At the harmonic transition-state theory on RPBE//rev-vdW-DF2 level, the reaction Si2Cl6* → 2 SiCl3* on Si-terminated C54-TiSi2(111) precovered with 3.3 (Cp) per nm² (simulation cell of 1.82 nm² in the surface plane) (remark: only an estimate, as no saddle converged; may be too fast, as any rise to the separated fragments isn't counted) shows a log10 γ (reaction probability per gas-phase collision with the surface, no blocking by the layer, 300 °C) of -28.1.
At the harmonic transition-state theory on optB88-vdW//rev-vdW-DF2 level, RhCl3* + Si* → RhCl2* + SiCl* on Rh(111) predosed to 9.9 Si per nm² (simulation cell of 1.01 nm² in the surface plane) (remark: the same calculation in rev-vdW-DF2 missed its lab check on clean surfaces' barriers; a bond is so stretched that an adsorbate may be little more than its pieces; it may split as it lands; may be too fast, as any rise to the separated fragments isn't counted) shows a log10 of the site-normalized forward rate constant in s⁻¹ at unit coverages, 200 °C of 6.1, a log10 of the site-normalized forward rate constant in s⁻¹ at unit coverages, 300 °C of 7.1 and a log10 of the site-normalized forward rate constant in s⁻¹ at unit coverages, 400 °C of 7.9.